{"compound": "trigonal Ni2Ag2In5Bi", "space_group": "#156", "system": "(11-20) surface plane, 9.0 Å thick film", "method": "HSE06 hybrid DFT", "calculated band gap [eV]": 0.00}
{"compound": "β-PdCu", "system": "Ga-on-Pd substitution (Ga_Pd), 1 in every 16 substituted", "method": "vdW-DF3-opt2", "density of states within about 0.4 eV of the Fermi level [states/eV per atom]": 0.617}
{"compound": "tetragonal RhAl8", "space_group": "#139", "method": "SCAN+rVV10", "calculated band gap [eV]": 0.00}
{"compound": "SrIrCoB2", "space_group": "I-4m2", "system": "(100) surface, 7.5 Å film", "method": "DFT-LDA", "remark": "doubtful: it includes the strain energy of another functional's geometry", "surface energy [J/m²]": 2.14}
{"compound": "tetragonal MgW4Ir5", "space_group": "#123", "method": "r2SCAN meta-GGA", "lattice constant a [Å]": 2.789, "lattice constant c [Å]": 19.16, "density [g/cm³]": 19.17, "mean distance to the nearest neighbour [Å]": 2.725, "shortest distance between two atoms [Å]": 2.674}
{"compound": "monoclinic LaY3LuP5", "space_group": "#8", "method": "HSE06 hybrid DFT", "remark": "doubtful: it includes the strain energy of another functional's geometry", "formation energy [eV per atom]": -1.80}
{"compound": "cubic MnRuCoGa", "space_group": "#216", "method": "DFT (PBEsol)", "volume [Å³ per atom]": 12.1}
{"compound": "trigonal Sn3As2Se6", "space_group": "#147", "method": "HSE06 hybrid DFT", "calculated widest gap near the Fermi level [eV]": 0.342, "calculated gap between filled and empty levels [eV]": 0.342}
{"compound": "tetragonal Sc3RuPd2", "space_group": "#123", "system": "neutral vacancy on the Pd sublattice (V_Pd), calculated in a cell of 24 atoms", "method": "r2SCAN meta-GGA", "density of states within about 0.4 eV of the Fermi level [states/eV per atom]": 0.507}
{"compound": "monoclinic BiSbSe2Cl2", "space_group": "#6", "method": "r2SCAN+D3(BJ)", "shear modulus (Hill average) [GPa]": 9.64, "Young's modulus (Hill average) [GPa]": 24.85, "energy of mixing from SbSeCl and BiSeCl in the P21/m structure [meV/atom]": 1.135, "Poisson's ratio (Hill average)": 0.288}
{"compound": "InNiO3", "space_group": "Pnma", "system": "(001) surface, 10.2 Å film", "method": "HSE06 hybrid DFT", "remark": "doubtful: it includes the strain energy of another functional's geometry", "surface energy [J/m²]": 1.18}
{"compound": "La6RhSn2", "space_group": "P-62m", "system": "(10-10) surface, 22.0 Å film", "method": "r2SCAN+D3(BJ)-ATM+SOC", "work function [eV]": 2.48}